Simulation summary

Within DFT (LDA), a neutral Bi vacancy (site 1 of 2) in a sheet of Bi2InSbTe6 (20-atom cell) (remark: doubtful) is found to have a net μ_spin per cell of 0.000 μB and a highest spin magnetic moment among all atomic sites of 0.000 μB.